First-principles data

Calculations on tetragonal Rb3SrCo4O8 (P-4, no. 81) with r²SCAN+U yield a formation enthalpy of -1.55 eV/atom.